Calculated properties

1. InAl2PSb2 (P3m1), (11-20) surface, 10.7 Å film: PBEsol surface energy per unit area 0.44 J m⁻²